HSE06 gives orthorhombic Sr₂ZrTiO₆ in Pmm2, No. 25 a calculated bandgap energy of 4.12 eV. GW (G0W0 from PBEsol) predicts that rhombohedral GeSb₂S₄ in R3m, No. 160 (external pressure of 6 GPa) (remark: doubtful: the step to a band edge, which was taken from another method's bands, may not hold here) has a calculated bandgap energy of 0.26 eV.